Simulation summary

The (100) facet of TaMo (#65) (t_film = 9.7 Å) was studied in r2SCAN meta-GGA, where its D(EF) equals 1.112 states/eV per atom.

The (010) surface of PbSO3 (P21/m) (10.6 Å film) was studied in DFT-LDA, where its ionization energy equals 6.5 eV.

Within DFT-LDA, a neutral vacancy on the C sublattice (site 3 of 3) in HfTaNbC3 (#44) (simulation box of 30 atoms) is found to have a density of states within about 0.4 eV of the Fermi energy of 0.284 states/eV per atom.

Experimentally, bulk LiGaO2 (orthorhombic, Pna21) has a band gap of 5.6 eV. The (110) facet of LiGaO2 (#123) (t_film = 6.4 Å) was studied in r2SCAN meta-GGA, where its calculated minimum direct band gap equals 1.528 eV.

Within PBE+D3(BJ), TaSSe (R3m) is found to have a density of states within about 0.2 eV of the Fermi energy of 0.742 states/eV per atom and an average Fermi velocity of 2.795 10⁵ m/s.

The (11-20) surface of CoCu (P-6m2) (7.5 Å film) was studied in DFT (PBE), where its surface energy γ equals 1.9 J/m².

Within DFT (PBEsol), a neutral vacancy on the Te sublattice (next to 1 Pd and 2 Pt) in PtPdTe2Se2 (#6) (simulation box of 24 atoms) is found to have a mean outward relaxation of the nearest neighbours around the defect of 0.003 angstrom and a displacement d_max of the most displaced host atom of 0.152 angstrom.

Within DFT (PBE), the (10-10) surface of TiO (P-62m) (11.4 Å film) is found to have a density of states within about 0.2 eV of the Fermi energy of 0.562 states/eV per atom.